At the r²SCAN level, monoclinic cesium vanadium sulfide (CsVS$_{2}$) [C2/c, monoclinic] shows a largest local spin magnetic moment μ$_{spin}$ of 1.742 μB.
At the HSE12s level, orthorhombic strontium beryllium antimonide (Sr$_{2}$BeSb$_{2}$) [Cmc2$_{1}$, orthorhombic] shows a mean density of states in a window of roughly ±0.2 eV centred on E$_{F}$ of 0.038 states/eV per atom.